DFT results

r2SCAN gives orthorhombic zirconium(IV) sulfide (ZrS₂) (space group Pnma, orthorhombic) a mean atomic volume of 18.1 Å³ per atom.